DFT results

With GAM, we obtain for a (100)-cut slab of RbMgAgTe2 (thickness of about 9 Å, with substitution of the outermost Te by Se) a CBM depth below vacuum of 2.91 eV.

With PBEsol, we obtain for Cu substituting for Zn in Ta2FeIr2NiZn2 (P-4m2) (1 out of 8) a D(E) averaged from about 0.4 eV below to about 0.4 eV above EF of 0.495 states/eV per atom.

Calculations on Ge substituting for Al in Cu2GaAlTe4 (I-4) (1 out of 4) with LDA (remark: doubtful: it includes the strain energy of another functional's geometry) yield a substitutional energy of 1.49 eV.

With r2SCAN, we obtain for Pd substituting for Pt in TiPtCu4 (F-43m) (dopant: Pd, 25%) a lattice parameter a of 6.724 Å, a doped-site bond distance d_avg, averaged over the 16 nearest neighbours of 2.821 Å and a ΔV/V (per-atom volumes) of 0.144 %.

Calculations on a neutral Bi-on-In antisite in RbInBiH (R3m) (32 atoms/cell) with r2SCAN yield a largest displacement magnitude among host-lattice atoms of 0.216 Å.

With LDA, we obtain for the Zr8Au (1 0 0) surface (I4/mmm) (9.6 Å thick) a theoretical electronic band gap of 0.00 eV.

With HSE06, we obtain for the Ba4SbTe2Br (1 0 0) surface (I4/mmm) (6.9 Å thick) an average nearest-neighbour interatomic distance of 3.390 Å, a film thickness t from the outermost nuclear positions of 3.669 Å and a closest atom–atom distance of 3.307 Å.

With BLYP, we obtain for the MgYNi2Si2 (11-20) surface (P-3m1) (8.1 Å thick) a D(E) averaged from about 0.2 eV below to about 0.2 eV above EF of 0.655 states/eV per atom.

With HSEsol, we obtain for SrRuAlO6 (P312) a largest single-site spin moment (m_max) of 0.585 Bohr magnetons.

Calculations on the Sr3SiCl2 (1 0 0) surface (Immm) (12.2 Å thick) with PBEsol yield a CBM depth below vacuum of 2.31 eV.

With HSE12s, we obtain for paramontroseite VO2 (Pnma) a D(E) averaged from about 0.4 eV below to about 0.4 eV above EF of 0.000 states/eV per atom and a largest single-site spin moment (m_max) of 0.885 Bohr magnetons.

With HSE06, we obtain for the manganese(II) diarsenate (1 1 0) surface (C2/m) (15.7 Å thick) (remark: not the ground state) a CBM depth below vacuum of 3.74 eV.